Q: What does PBE give for P substituting for C (next to 4 Si) in SnSi3C2Ge2 (R3m) (12.5% P)?
A: The DOS within ~0.4 eV of E_F is 0.121 states/eV per atom.

Task: estimate the HSE06 result for the (100) surface of Sc2GaN3 (Cmc21) (10.7 Å film).
Answer: calculated minimum vertical band gap 1.886 eV

Q: What does PBEsol give for In₂Bi(112̄0) surface (No. 187) (13.6 Å thick)?
A: The surface energy γ is 0.41 J/m2.

Q: What does PBE give for a Zn substitutional on Co in CoCuGa₃ (No. 156) (site fraction 1/6)?
A: The substitution energy is 1.20 eV.

Q: What does LDA give for an ultrathin sheet of MoSeTe (No. 186) (1L nanosheet) (remark: doubtful)?
A: The E_vac − E_CBM is 3.60 eV.

Q: What does PBEsol give for ZrNiAl (No. 189)?
A: The volume is 15.6 Å³ per atom.

Q: What does LDA give for a sheet of InSb3Se3Te3 (Cm) (2 layers) (remark: doubtful)?
A: The E_vac − E_CBM is 5.29 eV.

Task: estimate the PBE result for Sc₃S₂N (No. 71).
Answer: ρ 3.756 g/cm3, ⟨d_NN⟩ 2.397 Å, unit-cell edge length a 3.425 Å, b-axis length 5.021 Å, c-axis lattice parameter 10.95 Å and S–neighbour distance averaged over the 6 closest atoms 2.607 Å

Task: estimate the LDA result for the (10-10) surface of wurtzite MgO (P63mc) (11.5 Å film).
Answer: ionisation energy 5.51 eV
In experiments on MgO (Fm-3m), the ionisation energy is 6.7 eV (MIES).

Q: What does PBEsol give for Ti₃MoSi₂C₆ (No. 5) (remark: doubtful: the average over energy may be far from the value at the Fermi level itself, and can even change the other way)?
A: The DOS within ~0.4 eV of E_F is 0.447 states/eV per atom.

Task: estimate the PET-OMat-S (machine-learned potential) result for a neutral Sc vacancy (site 2 of 3) in GaSc5N6 (P-6m2) (36-atom cell, from the pure elements).
Answer: defect formation energy 9.37 eV

Q: What does HSEsol give for Ni substituting for Cu in CuGaI4 (I-4) (1 in 5) (remark: doubtful)?
A: The calculated largest energy gap near the Fermi level is 2.407 eV.